Calculated properties

hybrid DFT (HSE06) predicts that In3GaN4 [Pmn21] has a calculated band gap E_g of 1.16 eV.
hybrid DFT (HSE06) gives Ca3Nb4O14 [R-3m] a calculated band gap E_g of 2.00 eV.
r²SCAN+U gives Ca8Mg5Fe2Si16O48 [C2] a calculated band gap E_g of 2.83 eV.
hybrid DFT (HSE06) predicts that KCuTiSe2S [Cmcm] has a calculated band gap E_g of 0.38 eV.
HSE06+D3 predicts that SrAgCuTe2 [Pnma] has a calculated band gap E_g of 1.65 eV.
hybrid DFT (HSE06) gives Ag7CmNbV7O8F32 [P1] a calculated band gap E_g of 1.04 eV.
hybrid DFT (HSE06) gives Na8Al6Si6O24S [P23] a calculated band gap E_g of 4.28 eV.
GW (G₀W₀@r²SCAN) predicts that TiSi17N24 [Pm] (start: r²SCAN) has a calculated band gap E_g of 4.21 eV.
DD-RSH-CAM with spin-orbit coupling predicts that Na6SeS5 [P31m] has a calculated band gap E_g of 2.77 eV.
hybrid DFT (HSE06) gives Rb3Ho2I9 [P63/m] (remark: 4f levels left out) a calculated band gap E_g of 3.91 eV.
hybrid DFT (HSE06) predicts that KMo6O12 [I4/m] has a calculated band gap E_g of 1.19 eV.
hybrid DFT (HSE06) gives K2MgSn [Cmcm] a calculated band gap E_g of 0.23 eV.
G0W0 with spin-orbit coupling gives Li4Al2SbTe2I3 [P-4m2] a calculated band gap E_g of 2.70 eV.
DFT (r2SCAN) predicts that ZnTaAsO6 [P2/m] has a calculated band gap E_g of 3.16 eV.
hybrid DFT (HSE06) gives NaTmZrSe4 [P2/c] (remark: 4f levels left out) a calculated band gap E_g of 1.75 eV.
hybrid DFT (HSE06) gives PbZr2O6 [P21/c] a calculated band gap E_g of 2.22 eV.